{"compound": "ScTaC2", "space_group": "R3m", "method": "DFT (r2SCAN)", "formation energy [eV/atom]": -0.47}
{"compound": "orthorhombic SnPb2SSe2", "space_group": "Imm2, No. 44", "method": "DFT (LDA)", "remark": "doubtful: it includes the strain energy of another functional's geometry", "formation energy [eV/atom]": -0.49}
{"compound": "trigonal In4NP3", "space_group": "P3m1, No. 156", "method": "DFT (r2SCAN)", "formation energy [eV/atom]": -0.17}
{"compound": "orthorhombic magnesium cadmium zinc selenide Mg2Cd2ZnSe5", "space_group": "Imm2, No. 44", "method": "hybrid DFT (HSE06)", "formation energy [eV/atom]": -1.04}
{"compound": "monoclinic AlSb3S2Se4", "space_group": "Cm, No. 8", "method": "PET-MAD-S 1.6 (machine-learned potential)", "formation energy [eV/atom]": -0.38}
{"compound": "AgRhCuSi", "space_group": "F-43m", "method": "r2SCAN+SOC", "formation energy [eV/atom]": -0.08}
{"compound": "monoclinic Ge2PtSe3S3", "space_group": "Cm, No. 8", "method": "rVV10", "formation energy [eV/atom]": -0.29}
{"compound": "tetragonal intermetallic TaIr3Al2", "space_group": "P4/mmm, No. 123", "method": "hybrid DFT (HSE06)", "remark": "doubtful: it includes the strain energy of another functional's geometry", "formation energy [eV/atom]": -1.07}
{"compound": "Ti3Ga5", "space_group": "Pmmm", "method": "DFT (r2SCAN)", "formation energy [eV/atom]": -0.49}
{"compound": "hexagonal intermetallic SrMg2Ag3", "space_group": "P6/mmm, No. 191", "method": "MACE-MPA-0 (machine-learned potential)", "formation energy [eV/atom]": -0.23}
{"compound": "Hf3Pt2SSe9", "space_group": "P3m1", "method": "rVV10", "formation energy [eV/atom]": -0.94}
{"compound": "monoclinic ZrHf2Te3S2Se", "space_group": "Cm, No. 8", "method": "r2SCAN+D3(BJ)", "formation energy [eV/atom]": -1.38}